Computed values

When an S vacancy (charge 0; 1.5 Å into the monolayer MoS2 from the interface; nearest its centre are S at 1.0 Å, Mo at 2.2 Å and S at 2.3 Å) in a stack of amorphous SiO2 on monolayer MoS2 is calculated with PBEsol on HSE06+D3(BJ) geometries (remark: atoms' shifts narrowly missed their lab check; one small model of the interface; includes a wider rearrangement of the stack; atoms move off their sites), the initial-state shift in the 2p binding energy of one sulfur atom caused by the defect centered 3.2 Å away is 0.10 eV, the initial-state shift in the 3d binding energy of one molybdenum atom caused by the defect centered 3.2 Å away is -0.05 eV, the initial-state shift in the 2p binding energy of one sulfur atom caused by the defect centered 3.4 Å away is 0.06 eV, the mean defect-induced chemical shift of the sulfur 2p binding energy (initial state, 2 atoms at 3.9 Å from the defect centre) is -0.01 eV, the mean defect-induced chemical shift of the sulfur 2p binding energy (initial state, 2 atoms at 4.1 Å from the defect centre) is 0.06 eV and the initial-state shift in the 3d binding energy of one molybdenum atom caused by the defect centered 4.4 Å away is -0.04 eV.